Simulation summary

formula & case & method & remark & harmonic frequency ω of the band's lowest-frequency mode [cm-1] & harmonic wavenumber of the highest mode in the band [cm-1] \\
\hline
α-cristobalite SiO$_2$(101) surface with 4.9 single silanol groups per nm² & band of the Si-O stretch of OH bonded to Si (mixed with the bend of OH bonded to Si; motion of the slab's own bonds; the lower in wavenumber of 2 such; 2 modes per cell) at the reacting site before the step B-O-H* + HfCl4 → B-O-HfCl3* + HCl (earlier: BCl3 binds at O-H and loses Cl as HCl, then H2O replaces the grafted group's Cl with OH, releasing HCl (twice)), 1.6 nm² surface cell & r2SCAN+rVV10 & such values missed their lab check in r2SCAN+rVV10 & 899 & 907 \\